{"formula": "SrZn₂MnF₈", "sg": "I4̄", "xc": "r2SCAN+U", "stiffness matrix element C16 [GPa]": 10.9}
{"formula": "La3Sc2Se7", "sg": "C2/m", "xc": "r2SCAN+rVV10", "volume-normalized absorption cross section of a small nanosphere in water (400–700 nm) [μm²/μm³]": 2.5, "volume-normalized absorption cross section of a small nanosphere in water (700–1350 nm) [μm²/μm³]": 4.0}
{"formula": "Co3Ni2Pd", "sg": "C2/m", "xc": "r²SCAN", "magnetization [T]": 1.25, "spin polarization at EF [%]": -67}
{"formula": "Na4H3Cl", "sg": "R-3m", "xc": "r²SCAN", "me* [m_0]": 0.56}
{"formula": "Mg₂CrH₆", "sg": "Fm3̄m", "xc": "r²SCAN", "mean atomic volume [Å³/atom]": 8.0}
{"formula": "SrLaRh5As2", "sg": "P4/mmm", "xc": "r²SCAN", "number of 5d electrons per lanthanum atom in filled states": 2.3, "DOS-weighted average of E − EF over occupied La 5d states [eV]": -2.42, "number of 4f electrons per lanthanum atom in filled states": 0.3, "DOS-weighted average of E − EF over occupied La 4f states [eV]": -1.74, "number of 4d electrons per rhodium atom in filled states": 8.4, "DOS-weighted average of E − EF over occupied Rh 4d states [eV]": -2.19}
{"formula": "La5InSi2", "sg": "I4/mcm", "xc": "r²SCAN", "ωp [eV]": 1.63, "rms electron group velocity at EF [×10⁵ m/s]": 1.91, "ρ0λ product [×10⁻¹⁶ Ω m²]": 39.9, "plasma frequency along the direction where it is lowest [eV]": 1.52, "maximum plasma frequency [eV]": 1.68, "resistivity–mean free path product along the best axis [×10⁻¹⁶ Ω m²]": 37.2}
{"formula": "Sr2CuInO3S", "sg": "P4/nmm", "xc": "r²SCAN", "number of 2p electrons per oxygen atom in filled states": 5.2, "O 2p-band center vs. VBM (occupied states) [eV]": -3.15, "number of 3p electrons per sulfur atom in filled states": 5.1, "S 3p-band center vs. VBM (occupied states) [eV]": -3.67}
{"formula": "ordered Hf₀.₂₅Ti₀.₇₅As₀.₅P₀.₅", "sg": "P3m1", "xc": "r²SCAN", "Vzz(Hf) [×10²¹ V/m²]": -6.05, "ηQ(Hf)": 0.00, "magnitude of CQ(Hf) [MHz]": 493, "max. NQR freq. (Hf) [MHz]": 106}
{"formula": "AuSn2Bi", "sg": "R3m", "xc": "r2SCAN+rVV10", "DOS at the Fermi level (SOC included) [per eV per atom]": 0.50}
{"formula": "MnTiSe3", "sg": "C2/m", "xc": "r²SCAN", "average Bader volume per Mn atom [Å³]": 12.0, "average Bader volume per Ti atom [Å³]": 9.8, "average Bader volume per Se atom [Å³]": 29.9}
{"formula": "Ba₂Pt₅Au₁₂", "sg": "R3̄m", "xc": "r²SCAN", "mean atoms-in-molecules (AIM) charge on Ba [e]": 1.41, "mean atoms-in-molecules (AIM) charge on Pt [e]": -0.19, "mean atoms-in-molecules (AIM) charge on Au [e]": -0.15}
{"formula": "CsSmP₄O₁₂", "sg": "P2₁/c", "xc": "r²SCAN", "average Bader volume per Cs atom [Å³]": 35.2, "average Bader volume per Sm atom [Å³]": 14.8, "average Bader volume per P atom [Å³]": 2.9, "average Bader volume per O atom [Å³]": 15.7}
{"formula": "Ca2InGe2", "sg": "P4/mbm", "xc": "r²SCAN", "mean atoms-in-molecules (AIM) charge on Ca [e]": 1.35, "mean atoms-in-molecules (AIM) charge on In [e]": -0.32, "mean atoms-in-molecules (AIM) charge on Ge [e]": -1.19}
{"formula": "Mg₃Ag₈", "sg": "C2/m", "xc": "r²SCAN", "shear modulus G [GPa]": 29.7, "tensile modulus [GPa]": 80.0, "Poisson's ratio (μ)": 0.35, "mass density [g/cm^3]": 8.08, "bulk modulus [GPa]": 86.8, "universal anisotropy factor AU": 2.1}
{"formula": "SrNiO3", "sg": "Pm-3m", "xc": "r2SCAN+U", "mean atomic volume [Å³/atom]": 11.3}
{"formula": "Y₆RhAs₂", "sg": "P6̄2m", "xc": "r2SCAN+rVV10", "PDOS(EF) of yttrium 4d orbitals per eV per atom of Y": 0.48, "PDOS(EF) of rhodium 4d orbitals per eV per atom of Rh": 0.17, "PDOS(EF) of arsenic 4s orbitals per eV per atom of As": 0.010, "PDOS(EF) of arsenic 4p orbitals per eV per atom of As": 0.047}
{"formula": "YInSe₃", "sg": "R3m", "xc": "r2SCAN+rVV10", "mean atoms-in-molecules (AIM) charge on Y [e]": 1.95, "mean atoms-in-molecules (AIM) charge on In [e]": 1.14, "mean atoms-in-molecules (AIM) charge on Se [e]": -1.03}
{"formula": "Cs3Cu2HgF9", "sg": "P-3m1", "xc": "r²SCAN", "closest Cu–F contact distance [angstrom]": 2.04, "closest Hg–F contact distance [angstrom]": 2.34, "closest Cs–F contact distance [angstrom]": 3.01}
{"formula": "double perovskite Sr₂MgOsO₆", "xc": "r²SCAN", "average spin moment ms per Os site including the moments it induces [μB]": 1.98}
{"formula": "BaGdCuTe₃", "sg": "Cmcm", "xc": "r2SCAN+rVV10 shifted to the HSE06 gap", "n(0)": 2.85, "clamped-ion dielectric permittivity ε(∞)": 8.15, "real refractive index (589 nm)": 3.27, "birefringence Δn at long wavelengths": 0.103, "optical birefringence at 589 nm": 0.279, "threshold energy for direct absorption of 1 per micrometer [eV]": 1.68}
{"formula": "MnCo₅Ga₄", "sg": "P4/mmm", "xc": "r²SCAN", "worst-axis resistivity scaling figure of merit ρ0 × λ [×10⁻¹⁶ Ω m²]": 40.4, "transport spin polarization Pt [%]": 3}
{"formula": "Co2N", "sg": "P-31m", "xc": "r²SCAN", "enthalpy of formation [eV atom⁻¹]": 0.20}
{"formula": "Mn₂Fe₅Al", "sg": "I4/mmm", "xc": "r²SCAN", "magnitude of CQ(Al) [MHz]": 1.25, "max. NQR freq. (Al) [MHz]": 0.376}